Calculated properties

With r²SCAN, we obtain for Pd solute at the Σ19 (116)/[1-10] symmetrical tilt grain boundary of bcc Mo (areal solute density 1/0.61 nm⁻²) (remark: not checked against measurements) a FS segregation energy with the solute in its most stable site on either fracture surface, substitutional site in bulk Mo as zero (negative = bound) of -2.25 eV.